Zr6C5O (010) (space group C2/m, no. 12), 9.9 Å thick; DFT-r2SCAN; work function Φ: 3.42 eV
Ir2Ni5Ga (110) (space group Fmmm, no. 69), 10.4 Å thick; HSE12s; work function Φ: 4.96 eV
Sc2Se (100) (space group Pnma, no. 62), 7.2 Å thick; DFT-PBEsol; work function Φ: 3.50 eV
Sc5RhIn4 (space group P4/mmm), (101) surface, 12.5 Å film; DFT-r2SCAN; work function Φ: 3.46 eV